r²SCAN+U gives HgMoS₂O₈ in R3̄ a separation of the two highest valence bands in the VBM spin channel of 0.25 eV.